First-principles data

## hafnium germanate (P-4m2, #115)
PBEsol results
calculated bandgap energy: 0.99 eV

## GaBNAs (P3m1)
MACE-MPA-0 (machine-learned potential) results
formation energy: -0.20 eV/atom